Calculations on the band of the antisymmetric C-H stretch of CH3 bonded to Si (4 modes per cell) at the reacting site after the step O-H* + SiMe3(OEt) → O-SiMe2(OEt)* + CH4 on hydroxylated (101) face of α-cristobalite SiO2 with 4.9 OH nm⁻² present as single silanols (in-plane cell area of 1.6 nm²) with r2SCAN+rVV10 (remark: such values missed their lab check in r2SCAN+rVV10; the product may have lower forms) yield an ω_harm (lowest mode of the band) of 3098 cm^-1 and a highest harmonic frequency in the band of 3104 cm^-1.